First-principles data

Formula  Space group  Method  Remark  Result
ZrGeSb  P4/nmm  PBEsol  without LO-TO splitting  maximum zone-center phonon frequency (no LO-TO splitting) 222 cm^-1
tetragonal NbNi2Zn  No. 123  PBEsol  -  electrical resistivity at 300 K 11.8 micro-ohm cm